B2 MgRh / r²SCAN / incompressibility: 129 GPa
NdPtSe3 (space group No. 63) / r²SCAN / incompressibility: 94 GPa